Simulation summary

Mn2NiAl3 [No. 123] / PBEsol (remark: without LO-TO splitting) / top zone-centre optical mode: 345 1/cm
CaTiS3 [No. 221] / WC (remark: without LO-TO splitting) / top zone-centre optical mode: 378 1/cm
Tl2CaPbBr6 [No. 225] / PET-OMAD-S (machine-learned potential) (remark: without LO-TO splitting) / top zone-centre optical mode: 216 1/cm
CaMnPH [No. 186] / MACE-MPA-0 (machine-learned potential) (remark: not the ground state; without LO-TO splitting) / top zone-centre optical mode: 1201 1/cm
GaBP2 [No. 115] / MACE-MPA-0 (machine-learned potential) (remark: without LO-TO splitting) / top zone-centre optical mode: 493 1/cm
FrCrSe2 [R-3m] / PBEsol (remark: without LO-TO splitting) / top zone-centre optical mode: 246 1/cm
ZrRh8 [I4/mmm] / GFN1-xTB (tight binding) (remark: without LO-TO splitting) / top zone-centre optical mode: 212 1/cm
Ni5Al4Ge [No. 123] / HSE06 (remark: without LO-TO splitting) / top zone-centre optical mode: 363 1/cm
TiCoGa2 [No. 63] / PET-OMat-S (machine-learned potential) (remark: without LO-TO splitting) / top zone-centre optical mode: 279 1/cm
Au2CuGe4 [No. 166] / HSE06 (remark: without LO-TO splitting) / top zone-centre optical mode: 222 1/cm
LaNi2Ga [P63/mmc] / r²SCAN (remark: without LO-TO splitting) / top zone-centre optical mode: 243 1/cm
Cs2PdF6 [No. 225] / PBEsol (remark: without LO-TO splitting) / top zone-centre optical mode: 586 1/cm
FrNa2Ag3Sb2 [R-3m] / PET-MAD-S 1.6 (machine-learned potential) (remark: without LO-TO splitting) / top zone-centre optical mode: 212 1/cm
LaCuSe [No. 129] / PET-MAD-S 1.6 (machine-learned potential) (remark: without LO-TO splitting) / top zone-centre optical mode: 215 1/cm
Ni2CuIn5 [Imm2] / SevenNet-l3i5 (machine-learned potential) (remark: without LO-TO splitting) / top zone-centre optical mode: 222 1/cm
C10H8Br2F2Sb2Pt [No. 2] / rVV10 (remark: without LO-TO splitting) / top zone-centre optical mode: 3127 1/cm